Calculated properties

ordered AlSe0.75S0.25 (P3m1), Zn_Al center (site 2 of 4), 1/16 substitution by r²SCAN+D3(BJ)-ATM (remark: doubtful) -> substitution energy E_sub 1.1 eV
β-GaSe (P63/mmc) by PBE+D3 (remark: doubtful: it includes the strain energy of another functional's geometry) -> formation enthalpy -0.6 eV per atom [experiment: GaSe (phase not stated): formation enthalpy -158.99 kJ/mol (298 K)]
(100) Mo2Ta2CN surface (I-4m2), 4.3 Å thick by DFT (PBE) -> density of states N(E) averaged over approximately EF ± 0.2 eV 0.717 states/eV per atom
(100) h-Al2Ti surface, 9.8 Å thick by DFT (PBEsol) -> mean NN distance 2.726 Å, z_max − z_min of the slab's atomic positions 8.010 Å, minimum nearest-neighbour distance 2.703 Å
ordered GeS0.25Se0.25Te0.5 (Pm), freestanding sheet, 1L by r2SCAN meta-GGA (remark: doubtful: it includes the strain energy of another functional's geometry) -> formation enthalpy -0.1 eV per atom
GaCuSSe (Cc) by DFT (PBEsol) -> minimum nearest-neighbour distance 2.252 Å
HgSr (R-3m) by TPSS -> density of states N(E) averaged over approximately EF ± 0.4 eV 0.647 states/eV per atom
Li4CoCuIn2 (R3m) by DFT (PBEsol) -> length of lattice vector a 4.345 Å, lattice parameter c 21.51 Å